Calculated properties

- BaZn(CO3)2 (R-3c): r2SCAN crystallographic density Dx 4.32 g/cm3, energy above the lowest-energy combination of other phases 23 meV/atom, crystal binding energy relative to isolated atoms 5.57 eV/atom
- strontium cobalt oxide SrCo3O4 (I-42m): r2SCAN crystallographic density Dx 5.59 g/cm3, energy above the lowest-energy combination of other phases 116 meV/atom, crystal binding energy relative to isolated atoms 4.96 eV/atom
- iron fluoride FeF3 (Fd-3m): r²SCAN+U crystallographic density Dx 2.69 g/cm3, energy above the lowest-energy combination of other phases 31 meV/atom [measured: FeF3 (D0_12, R-3c): density 3.52 g/cm³]
- Sr2ZnO3 (P42/mcm): r2SCAN crystallographic density Dx 4.71 g/cm3, crystal binding energy relative to isolated atoms 4.45 eV/atom
- Lu2CBr (P63/mmc): r2SCAN crystallographic density Dx 9.60 g/cm3, energy above the lowest-energy combination of other phases 20 meV/atom, crystal binding energy relative to isolated atoms 5.49 eV/atom, N(EF) 0.45 per eV per atom
- MnSiN2 (Pna21): r2SCAN crystallographic density Dx 4.31 g/cm3, crystal binding energy relative to isolated atoms 5.41 eV/atom [measured: density 4.22 g/cm³ (β-NaFeO2 type, directly measured, not X-ray)]
- intermetallic Cr2Al (I4/mmm): r2SCAN crystallographic density Dx 5.42 g/cm3, crystal binding energy relative to isolated atoms 3.67 eV/atom, N(EF) 0.09 per eV per atom [measured: density 5.633 g/cm³ (X-ray)]
- lithium barium chloride Li2BaCl4 (I422): r2SCAN crystallographic density Dx 2.77 g/cm3, energy above the lowest-energy combination of other phases 52 meV/atom, crystal binding energy relative to isolated atoms 3.88 eV/atom
- LaMnAsO (R-3m): r²SCAN+rVV10 crystallographic density Dx 6.02 g/cm3, energy above the lowest-energy combination of other phases 95 meV/atom, crystal binding energy relative to isolated atoms 5.53 eV/atom
- barium aluminum fluoride Ba2AlF7 (P42/m): PBE crystallographic density Dx 4.08 g/cm3, energy above the lowest-energy combination of other phases 25 meV/atom, crystal binding energy relative to isolated atoms 5.29 eV/atom
- PbFCl-type HoSF: r2SCAN crystallographic density Dx 7.52 g/cm3, energy above the lowest-energy combination of other phases -15 meV/atom [measured: density 7.46 g/cm³ (tetragonal PbFCl type, X-ray density)]
- cobalt boride Co2B (I4/mcm): r2SCAN crystallographic density Dx 8.28 g/cm3, energy above the lowest-energy combination of other phases 9 meV/atom, crystal binding energy relative to isolated atoms 5.40 eV/atom, N(EF) 0.41 per eV per atom [measured: density 8.048 g/cm³ (X-ray)]
- ZnTh(BO3)2 (P-4n2): LDA crystallographic density Dx 5.72 g/cm3
- strontium technetium oxide Sr2TcO4 (I4/mmm): r2SCAN crystallographic density Dx 5.73 g/cm3, energy above the lowest-energy combination of other phases -19 meV/atom, crystal binding energy relative to isolated atoms 5.65 eV/atom
- Cu2Ni5O8 (Immm): r2SCAN crystallographic density Dx 6.39 g/cm3, energy above the lowest-energy combination of other phases 36 meV/atom, crystal binding energy relative to isolated atoms 4.59 eV/atom, N(EF) 0.12 per eV per atom
- barium actinium oxide BaAc2O4 (I-42d): PBE crystallographic density Dx 8.65 g/cm3, energy above the lowest-energy combination of other phases 109 meV/atom, crystal binding energy relative to isolated atoms 6.08 eV/atom
- Sc2CBr (P63/mmc): r2SCAN crystallographic density Dx 4.37 g/cm3, crystal binding energy relative to isolated atoms 5.36 eV/atom, N(EF) 0.417 per eV per atom
- lanthanum manganese oxide LaMn2O6 (P-31m): r2SCAN crystallographic density Dx 5.26 g/cm3, energy above the lowest-energy combination of other phases 38 meV/atom, crystal binding energy relative to isolated atoms 5.46 eV/atom, N(EF) 0.48 per eV per atom
- barium gadolinium iron oxide BaGdFe2O5 (P4/mmm): r2SCAN crystallographic density Dx 6.99 g/cm3, energy above the lowest-energy combination of other phases 24 meV/atom, crystal binding energy relative to isolated atoms 5.82 eV/atom
- Ba2CuTeO6 (I4/mmm): r2SCAN crystallographic density Dx 6.85 g/cm3, energy above the lowest-energy combination of other phases 7 meV/atom, crystal binding energy relative to isolated atoms 4.73 eV/atom
- intermetallic Fe5Co4Rh (P4/mmm): r2SCAN crystallographic density Dx 8.67 g/cm3, energy above the lowest-energy combination of other phases 7 meV/atom, crystal binding energy relative to isolated atoms 4.98 eV/atom, N(EF) 0.44 per eV per atom
- Mn2Co4SiB (P4/mmm): r2SCAN crystallographic density Dx 7.87 g/cm3, energy above the lowest-energy combination of other phases 194 meV/atom, crystal binding energy relative to isolated atoms 4.72 eV/atom, N(EF) 0.33 per eV per atom
- manganese arsenide MnAs (P63/mmc): r2SCAN crystallographic density Dx 6.03 g/cm3, energy above the lowest-energy combination of other phases 30 meV/atom, crystal binding energy relative to isolated atoms 3.47 eV/atom, N(EF) 0.30 per eV per atom [measured: MnAs (phase not stated): density 6.18 g/cm³ (hexagonal)]
- L21 Co2FeSi: r2SCAN crystallographic density Dx 7.63 g/cm3, energy above the lowest-energy combination of other phases -54 meV/atom, crystal binding energy relative to isolated atoms 5.11 eV/atom, N(EF) 0.17 per eV per atom
- rubidium iron fluoride RbFe2F6 (P42/mmc): r²SCAN+U crystallographic density Dx 3.91 g/cm3, energy above the lowest-energy combination of other phases 25 meV/atom
- B2 CoBe: r2SCAN crystallographic density Dx 6.62 g/cm3, energy above the lowest-energy combination of other phases 4 meV/atom, crystal binding energy relative to isolated atoms 4.44 eV/atom, N(EF) 0.85 per eV per atom [measured: density 6.307 g/cm³ (X-ray density)]
- rocksalt LiCl: r2SCAN crystallographic density Dx 2.11 g/cm3, energy above the lowest-energy combination of other phases -2017 meV/atom, crystal binding energy relative to isolated atoms 3.51 eV/atom [measured: density 2.1 g/cm³ (given as relative density), cohesive energy 3.58 eV per atom (NaCl type)]
- MnFe6PtN2 (I4/mmm): r2SCAN crystallographic density Dx 8.98 g/cm3, crystal binding energy relative to isolated atoms 4.86 eV/atom, N(EF) 0.299 per eV per atom
- manganese nickel germanide Mn2Ni3Ge (P4/nmm): r2SCAN crystallographic density Dx 8.15 g/cm3, crystal binding energy relative to isolated atoms 4.33 eV/atom, N(EF) 0.46 per eV per atom
- intermetallic MnNiSn (Cmcm): r2SCAN crystallographic density Dx 8.38 g/cm3, energy above the lowest-energy combination of other phases 18 meV/atom, crystal binding energy relative to isolated atoms 3.89 eV/atom, N(EF) 0.27 per eV per atom
- YSeF (P4/nmm): r2SCAN crystallographic density Dx 5.84 g/cm3, crystal binding energy relative to isolated atoms 5.69 eV/atom
- intermetallic HfCoNi (I4mm): r2SCAN crystallographic density Dx 11.60 g/cm3, energy above the lowest-energy combination of other phases 179 meV/atom, crystal binding energy relative to isolated atoms 5.48 eV/atom, N(EF) 0.65 per eV per atom